First-principles data

## Ni2RuZn (P4/mmm)
HSE06 hybrid DFT results
calculated energy gap: 0.0 eV

## Sc2Co21B6 (Fm-3m)
r2SCAN meta-GGA results
scandium site moment: -0.25 μ_B
boron site moment: -0.10 μ_B

## CrNi5Sb (P4/mmm)
r2SCAN meta-GGA results
CIELAB lightness: 85
CIELAB a*: 0.00
CIELAB yellow-blue coordinate b*: 4
metric chroma C*ab: 4

## La2CoInO6 (P21/c)
r2SCAN+U shifted to the HSE06 gap results
n(0): 2.18
high-frequency relative permittivity: 4.75
optical constant n at 589 nm: 2.24
long-wavelength birefringence: 0.025
refractive-index anisotropy at 589 nm: 0.027
V-number: 25

## SrRh6SiP3 (P-6m2)
r2SCAN meta-GGA results
EFG Vzz (Sr): -2.35 ×10²¹ V/m²
EFG asymmetry parameter η at the Sr site: 0.00
magnitude of the Sr quadrupole coupling constant: 17.3 MHz
highest Sr NQR frequency: 2.89 MHz
EFG Vzz (Si): -0.23 ×10²¹ V/m²
EFG asymmetry parameter η at the Si site: 0.00

## Ba2CrNbO6 (P63/mmc)
r2SCAN+U results
average Bader volume of Ba: 21.4 Å³
average Bader volume of Cr: 7.7 Å³
average Bader volume of Nb: 8.9 Å³
average Bader volume of O: 12.6 Å³

## Ni3Sb2Se2 (C2/m)
r2SCAN meta-GGA results
number of electrons in occupied 4p states per Se atom: 4.5
centroid of the occupied Se 4p PDOS (EF = 0): -3.97 eV

## AgSnIrS3 (Cmcm)
r2SCAN meta-GGA results
number of electrons in occupied 4d states per Ag atom: 9.8
centroid of the occupied Ag 4d PDOS (EF = 0): -4.06 eV
number of electrons in occupied 5s states per Sn atom: 1.5
centroid of the occupied Sn 5s PDOS (EF = 0): -6.71 eV
number of electrons in occupied 5p states per Sn atom: 2.2
number of electrons in occupied 5d states per Ir atom: 7.5